{"compound": "dissociation of adsorbed CH3NC into adsorbed CH2NC and H on Mo(111)", "method": "harmonic transition-state theory on RPBE//rev-vdW-DF2", "log10(k_f/s⁻¹) at 200 °C": 4.8, "log10(k_f/s⁻¹) at 300 °C": 6.1, "log10(k_f/s⁻¹) at 400 °C": 7.1, "log10 of the reverse rate constant in s⁻¹ at 300 °C, per site at unit coverages": 5.7}